## triclinic C6H12Cl4N2O2Sn in P-1
r2SCAN+rVV10 shifted to the HSE06 gap results
energy at which direct absorption first reaches 1 per micrometre: 5.30 eV
computed E_onset − Eg: 0.15 eV
energy at which direct absorption first reaches 10 per micrometre: 5.35 eV
absorption coefficient at 589 nm from direct transitions: 0.00 per μm
theoretical maximum power conversion efficiency of a 0.5 μm thick solar cell from direct absorption: 0.0 %

## rhombohedral ordered Rb0.5Li0.5GaCl4 in R-3
r2SCAN+rVV10 shifted to the HSE06 gap results
energy at which direct absorption first reaches 1 per micrometre: 6.10 eV
computed E_onset − Eg: 0.01 eV
energy at which direct absorption first reaches 10 per micrometre: 6.46 eV
absorption coefficient at 589 nm from direct transitions: 0.00 per μm
theoretical maximum power conversion efficiency of a 0.5 μm thick solar cell from direct absorption: 0.0 %

## Li4BeF6 in Cc
r2SCAN shifted to the HSE06 gap results
energy at which direct absorption first reaches 1 per micrometre: 10.31 eV
computed E_onset − Eg: 0.02 eV
energy at which direct absorption first reaches 10 per micrometre: 10.64 eV
absorption coefficient at 589 nm from direct transitions: 0.00 per μm
theoretical maximum power conversion efficiency of a 0.5 μm thick solar cell from direct absorption: 0.0 %

## trigonal Ga2K2Sb2O7 in P-3m1
r2SCAN shifted to the HSE06 gap results
energy at which direct absorption first reaches 1 per micrometre: 4.70 eV
computed E_onset − Eg: 0.27 eV
energy at which direct absorption first reaches 10 per micrometre: 4.83 eV
absorption coefficient at 589 nm from direct transitions: 0.00 per μm
theoretical maximum power conversion efficiency of a 0.5 μm thick solar cell from direct absorption: 0.0 %

## monoclinic InGeF3 in P21/m
r2SCAN+rVV10 shifted to the HSE06 gap results
energy at which direct absorption first reaches 1 per micrometre: 4.09 eV
computed E_onset − Eg: 0.57 eV
energy at which direct absorption first reaches 10 per micrometre: 4.40 eV
absorption coefficient at 589 nm from direct transitions: 0.00 per μm
theoretical maximum power conversion efficiency of a 0.5 μm thick solar cell from direct absorption: 0.0 %

## orthorhombic EuCsBr3 in Pnma
r2SCAN+rVV10 shifted to the HSE06 gap results
energy at which direct absorption first reaches 1 per micrometre: 3.48 eV
computed E_onset − Eg: 0.16 eV
energy at which direct absorption first reaches 10 per micrometre: 4.17 eV
absorption coefficient at 589 nm from direct transitions: 0.00 per μm
theoretical maximum power conversion efficiency of a 0.5 μm thick solar cell from direct absorption: 1.4 %

## orthorhombic AgNaGeBr4 in Imma
r2SCAN+rVV10 shifted to the HSE06 gap results
energy at which direct absorption first reaches 1 per micrometre: 3.36 eV
computed E_onset − Eg: 0.20 eV
energy at which direct absorption first reaches 10 per micrometre: 3.80 eV
absorption coefficient at 589 nm from direct transitions: 0.00 per μm
theoretical maximum power conversion efficiency of a 0.5 μm thick solar cell from direct absorption: 1.8 %

## tetragonal Ag2CaP4O12 in P4/nbm
r2SCAN shifted to the HSE06 gap results
energy at which direct absorption first reaches 1 per micrometre: 5.82 eV
computed E_onset − Eg: 1.23 eV
energy at which direct absorption first reaches 10 per micrometre: 7.70 eV
absorption coefficient at 589 nm from direct transitions: 0.00 per μm
theoretical maximum power conversion efficiency of a 0.5 μm thick solar cell from direct absorption: 0.0 %

## Na3LiF4 in Cmmm
r2SCAN shifted to the HSE06 gap results
energy at which direct absorption first reaches 1 per micrometre: 9.01 eV
computed E_onset − Eg: 0.00 eV
energy at which direct absorption first reaches 10 per micrometre: 9.33 eV
absorption coefficient at 589 nm from direct transitions: 0.00 per μm
theoretical maximum power conversion efficiency of a 0.5 μm thick solar cell from direct absorption: 0.0 %

## monoclinic C19H13Br2N3O2 in C2/c
r2SCAN+rVV10 shifted to the HSE06 gap results
energy at which direct absorption first reaches 1 per micrometre: 3.56 eV
computed E_onset − Eg: 0.06 eV
energy at which direct absorption first reaches 10 per micrometre: 3.71 eV
absorption coefficient at 589 nm from direct transitions: 0.00 per μm
theoretical maximum power conversion efficiency of a 0.5 μm thick solar cell from direct absorption: 1.1 %

## trigonal Bi2Fr3Cl9 in P-3m1
r2SCAN shifted to the HSE06 gap + spin-orbit coupling results
energy at which direct absorption first reaches 1 per micrometre: 2.90 eV
computed E_onset − Eg: 0.13 eV
energy at which direct absorption first reaches 10 per micrometre: 3.12 eV
absorption coefficient at 589 nm from direct transitions: 0.00 per μm
theoretical maximum power conversion efficiency of a 0.5 μm thick solar cell from direct absorption: 5.4 %

## trigonal ScNiKCl6 in P312
r2SCAN+U+rVV10 shifted to the HSE06 gap results
energy at which direct absorption first reaches 1 per micrometre: 4.91 eV
computed E_onset − Eg: 0.33 eV
energy at which direct absorption first reaches 10 per micrometre: 5.02 eV
absorption coefficient at 589 nm from direct transitions: 0.00 per μm
theoretical maximum power conversion efficiency of a 0.5 μm thick solar cell from direct absorption: 0.0 %

## rhombohedral NiTiP2O8 in R3
r2SCAN+U shifted to the HSE06 gap results
energy at which direct absorption first reaches 1 per micrometre: 3.77 eV
computed E_onset − Eg: 0.17 eV
energy at which direct absorption first reaches 10 per micrometre: 4.22 eV
absorption coefficient at 589 nm from direct transitions: 0.00 per μm
theoretical maximum power conversion efficiency of a 0.5 μm thick solar cell from direct absorption: 0.5 %

## hexagonal GaInZn2O5 in P63/mmc
r2SCAN shifted to the HSE06 gap results
energy at which direct absorption first reaches 1 per micrometre: 3.14 eV
computed E_onset − Eg: 0.08 eV
energy at which direct absorption first reaches 10 per micrometre: 4.42 eV
absorption coefficient at 589 nm from direct transitions: 0.00 per μm
theoretical maximum power conversion efficiency of a 0.5 μm thick solar cell from direct absorption: 3.0 %

## monoclinic BaBiO5As in C2/m
r2SCAN shifted to the HSE06 gap results
energy at which direct absorption first reaches 1 per micrometre: 4.61 eV
computed E_onset − Eg: 0.35 eV
energy at which direct absorption first reaches 10 per micrometre: 5.09 eV
absorption coefficient at 589 nm from direct transitions: 0.00 per μm
theoretical maximum power conversion efficiency of a 0.5 μm thick solar cell from direct absorption: 0.0 %

## monoclinic SnF3 in C2/c
r2SCAN shifted to the HSE06 gap results
energy at which direct absorption first reaches 1 per micrometre: 5.15 eV
computed E_onset − Eg: 0.20 eV
energy at which direct absorption first reaches 10 per micrometre: 5.30 eV
absorption coefficient at 589 nm from direct transitions: 0.00 per μm
theoretical maximum power conversion efficiency of a 0.5 μm thick solar cell from direct absorption: 0.0 %

## triclinic SrB2O(OH)6·2H2O in P-1
r2SCAN+rVV10 shifted to the HSE06 gap results
energy at which direct absorption first reaches 1 per micrometre: 7.50 eV
computed E_onset − Eg: 0.40 eV
energy at which direct absorption first reaches 10 per micrometre: 8.61 eV
absorption coefficient at 589 nm from direct transitions: 0.00 per μm
theoretical maximum power conversion efficiency of a 0.5 μm thick solar cell from direct absorption: 0.0 %

## rhombohedral ordered Rb0.5Li0.5BeCl3 in R-3
r2SCAN+rVV10 shifted to the HSE06 gap results
energy at which direct absorption first reaches 1 per micrometre: 7.28 eV
computed E_onset − Eg: 0.12 eV
energy at which direct absorption first reaches 10 per micrometre: 7.72 eV
absorption coefficient at 589 nm from direct transitions: 0.00 per μm
theoretical maximum power conversion efficiency of a 0.5 μm thick solar cell from direct absorption: 0.0 %

## tetragonal TlRb3Br4 in I4/mmm
r2SCAN+rVV10 shifted to the HSE06 gap results
energy at which direct absorption first reaches 1 per micrometre: 4.26 eV
computed E_onset − Eg: 0.02 eV
energy at which direct absorption first reaches 10 per micrometre: 4.41 eV
absorption coefficient at 589 nm from direct transitions: 0.00 per μm
theoretical maximum power conversion efficiency of a 0.5 μm thick solar cell from direct absorption: 0.0 %

## trigonal Nb2AcRb3O8 in P-3m1
r2SCAN shifted to the HSE06 gap results
energy at which direct absorption first reaches 1 per micrometre: 6.04 eV
computed E_onset − Eg: 0.31 eV
energy at which direct absorption first reaches 10 per micrometre: 6.39 eV
absorption coefficient at 589 nm from direct transitions: 0.00 per μm
theoretical maximum power conversion efficiency of a 0.5 μm thick solar cell from direct absorption: 0.0 %

## monoclinic FeYTlCl6 in C2
r2SCAN+U+rVV10 shifted to the HSE06 gap results
energy at which direct absorption first reaches 1 per micrometre: 4.58 eV
computed E_onset − Eg: 0.81 eV
energy at which direct absorption first reaches 10 per micrometre: 5.41 eV
absorption coefficient at 589 nm from direct transitions: 0.00 per μm
theoretical maximum power conversion efficiency of a 0.5 μm thick solar cell from direct absorption: 0.0 %

## Lu2O3 in R-3c
r2SCAN shifted to the HSE06 gap results
energy at which direct absorption first reaches 1 per micrometre: 5.96 eV
computed E_onset − Eg: 0.06 eV
energy at which direct absorption first reaches 10 per micrometre: 6.85 eV
absorption coefficient at 589 nm from direct transitions: 0.00 per μm
theoretical maximum power conversion efficiency of a 0.5 μm thick solar cell from direct absorption: 0.0 %

## hexagonal SrNaI3 in P-6
r2SCAN shifted to the HSE06 gap + spin-orbit coupling results
energy at which direct absorption first reaches 1 per micrometre: 4.55 eV
computed E_onset − Eg: 0.37 eV
energy at which direct absorption first reaches 10 per micrometre: 4.69 eV
absorption coefficient at 589 nm from direct transitions: 0.00 per μm
theoretical maximum power conversion efficiency of a 0.5 μm thick solar cell from direct absorption: 0.0 %

## orthorhombic ordered In0.5Ga0.5F2 in Cmcm
r2SCAN shifted to the HSE06 gap results
energy at which direct absorption first reaches 1 per micrometre: 4.13 eV
computed E_onset − Eg: 0.47 eV
energy at which direct absorption first reaches 10 per micrometre: 4.13 eV
absorption coefficient at 589 nm from direct transitions: 0.00 per μm
theoretical maximum power conversion efficiency of a 0.5 μm thick solar cell from direct absorption: 0.0 %

## Ba8Al10O5(BO3)12 in P-1
r2SCAN shifted to the HSE06 gap results
energy at which direct absorption first reaches 1 per micrometre: 7.16 eV
computed E_onset − Eg: 0.91 eV
energy at which direct absorption first reaches 10 per micrometre: 7.90 eV
absorption coefficient at 589 nm from direct transitions: 0.00 per μm
theoretical maximum power conversion efficiency of a 0.5 μm thick solar cell from direct absorption: 0.0 %

## triclinic C14H18BrClN2 in P-1
r2SCAN+rVV10 shifted to the HSE06 gap results
energy at which direct absorption first reaches 1 per micrometre: 4.98 eV
computed E_onset − Eg: 0.19 eV
energy at which direct absorption first reaches 10 per micrometre: 5.61 eV
absorption coefficient at 589 nm from direct transitions: 0.00 per μm
theoretical maximum power conversion efficiency of a 0.5 μm thick solar cell from direct absorption: 0.0 %

## monoclinic GaAcS3 in C2/m
r2SCAN+rVV10 shifted to the HSE06 gap results
energy at which direct absorption first reaches 1 per micrometre: 3.58 eV
computed E_onset − Eg: 0.82 eV
energy at which direct absorption first reaches 10 per micrometre: 4.18 eV
absorption coefficient at 589 nm from direct transitions: 0.00 per μm
theoretical maximum power conversion efficiency of a 0.5 μm thick solar cell from direct absorption: 1.3 %

## triclinic CuCo2As2O8 in P-1
r2SCAN+U shifted to the HSE06 gap results
energy at which direct absorption first reaches 1 per micrometre: 3.63 eV
computed E_onset − Eg: 0.46 eV
energy at which direct absorption first reaches 10 per micrometre: 3.99 eV
absorption coefficient at 589 nm from direct transitions: 0.00 per μm
theoretical maximum power conversion efficiency of a 0.5 μm thick solar cell from direct absorption: 1.2 %

## trigonal BaBe2As2O8 in P-3m1
r2SCAN shifted to the HSE06 gap results
energy at which direct absorption first reaches 1 per micrometre: 6.70 eV
computed E_onset − Eg: 0.74 eV
energy at which direct absorption first reaches 10 per micrometre: 7.30 eV
absorption coefficient at 589 nm from direct transitions: 0.00 per μm
theoretical maximum power conversion efficiency of a 0.5 μm thick solar cell from direct absorption: 0.0 %

## monoclinic UNaRb2Cl6 in P21/c
r2SCAN+U shifted to the HSE06 gap results
energy at which direct absorption first reaches 1 per micrometre: 3.20 eV
computed E_onset − Eg: 0.04 eV
energy at which direct absorption first reaches 10 per micrometre: 3.35 eV
absorption coefficient at 589 nm from direct transitions: 0.00 per μm
theoretical maximum power conversion efficiency of a 0.5 μm thick solar cell from direct absorption: 2.2 %

## WO3 in P21/c
r2SCAN shifted to the HSE06 gap results
energy at which direct absorption first reaches 1 per micrometre: 3.68 eV
computed E_onset − Eg: 0.57 eV
energy at which direct absorption first reaches 10 per micrometre: 4.08 eV
absorption coefficient at 589 nm from direct transitions: 0.00 per μm
theoretical maximum power conversion efficiency of a 0.5 μm thick solar cell from direct absorption: 0.8 %

## TlBe2VF8 in R-3
r2SCAN+U shifted to the HSE06 gap results
energy at which direct absorption first reaches 1 per micrometre: 6.09 eV
computed E_onset − Eg: 2.29 eV
energy at which direct absorption first reaches 10 per micrometre: 7.28 eV
absorption coefficient at 589 nm from direct transitions: 0.00 per μm
theoretical maximum power conversion efficiency of a 0.5 μm thick solar cell from direct absorption: 0.0 %